First-principles data

rhombohedral Os2PoTe3 (space group R-3); DFT-HSE06; calculated band gap 0.35 eV
orthorhombic Cs2GeCl3F (space group Pnma); DD-r2SCANH with spin-orbit coupling; calculated band gap 5.38 eV
Nd2Zr3O9 (space group P-1); DFT-HSE06 (remark: 4f levels left out); calculated band gap 5.46 eV
hexagonal Hf4SiB7 (space group P-6m2); DFT-r2SCAN; calculated band gap 0.00 eV
orthorhombic NdCoC2 (space group Amm2); DFT-r2SCAN (remark: 4f levels left out); calculated band gap 0.00 eV
monoclinic BeSiO3 (space group Cc); DD-RSH-CAM; calculated band gap 10.25 eV
tetragonal MgBeTe2 (space group I-42d); r2SCAN+rVV10; calculated band gap 2.47 eV
trigonal Sc2Ge5Te9 (space group P31m); r2SCAN+rVV10; calculated band gap 0.00 eV
orthorhombic RbKPt (space group Pnma); DD-RSH-CAM with spin-orbit coupling; calculated band gap 2.39 eV
hexagonal HgAs2 (space group P63/mmc); DFT-HSE06; calculated band gap 0.00 eV
tetragonal AgZnAuSiTe4 (space group I-4); HSE06+D3; calculated band gap 1.18 eV
monoclinic K8Ba4Y4Se11SI3Br (space group Pm); DFT-r2SCAN; calculated band gap 2.39 eV